Computed values

DFT (PBEsol) run on sphalerite-type Zn0.67Mg0.33O with Y occupying 12.5% of the cation sublattice and compensating vacancies occupying 6.25% of it, stress-free, Zn23Mg16Y6O48 SQS supercell, one configuration (remark: not checked against measurements) finished: a-axis lattice constant = 4.593 Å
harmonic transition-state theory on optB88-vdW//rev-vdW-DF2 run on reaction Mo(PhEt)2* → Mo(cyclo[C(CHCH3)CHCHCHCHCH])(PhEt)* + H* on Mo(321) precovered with 7.8 O per nm², 1.67 nm² cell, PhEt: ethylbenzene (remark: the same calculation in rev-vdW-DF2 missed its lab check on clean surfaces' barriers; a pose with a barely broken bond is lower; an adsorbate's ring lies on the surface, and has nearly left its metal; an adsorbed state may be short-lived; may be too fast, as any rise to the separated fragments isn't counted) finished: decadic logarithm of the forward rate coefficient in s⁻¹ at 200 °C = 7.3, decadic logarithm of the forward rate coefficient in s⁻¹ at 300 °C = 8.2, decadic logarithm of the forward rate coefficient in s⁻¹ at 400 °C = 8.9